clean Si(111)-2×2 with adatoms, band of the antisymmetric Si-H stretch of SiH2 bonded to Cl and Si (one mode per cell) at the reacting site after the step SiH2Cl2(g) → SiH2Cl* + Cl* (at an adatom and the nearest rest atom (bare Si and bare Si)), 1.5 nm² per periodic cell
functional: rev-vdW-DF2
remark: the product may have lower forms
harmonic vibrational frequency: 2143 cm-1

(101) surface of α-cristobalite SiO2 with 4.9 Q³ silanols/nm², band of the umbrella of CH3 bonded to C (2 modes per cell) at the reacting site after the step O-H* + Hf(MeCp)2Me(OMe) → O-Hf(MeCp)2(OMe)* + CH4, 1.6 nm² per periodic cell
functional: PBEsol
remark: such values missed their lab check in r2SCAN+rVV10; the product may have lower forms
intensity-weighted ⟨ν̃_harm⟩: 1348 cm-1